{"formula": "V3ScO9", "sg": "C2/c", "xc": "DFT-HSE06", "calculated minimum direct band gap [eV]": 4.25, "calculated density [g/cm^3]": 2.62, "E_hull (compound itself excluded from the hull) [meV per atom]": -42}